| formula | symmetry | system | method | result |
|---|---|---|---|---|
| Y2Sc6O | Fm-3m, no. 225 | point defect F(O), 1 in 4 | r²SCAN | lattice constant a 9.481 Å; mean distance from the doped site to its 6 nearest neighbours 2.375 Å; change in volume per atom 0.097 % |
| Pb3Sn2S2Te3 | Cm, no. 8 | - | PBEsol | lattice constant a 7.550 Å; lattice constant b 4.361 Å; lattice constant c 17.93 Å; density 7.421 g/cm³; mean distance to the nearest neighbour 3.014 Å; β of the conventional cell 98.06 ° |
| Cr2Ga | I4/mmm | - | r²SCAN | lattice constant a 2.943 Å; density 7.877 g/cm³; mean distance to the nearest neighbour 2.441 Å; mean distance from Cr to its 8 nearest neighbours 2.480 Å |
| MnRhNiGa | F-43m, no. 216 | - | r²SCAN | lattice constant a 5.922 Å |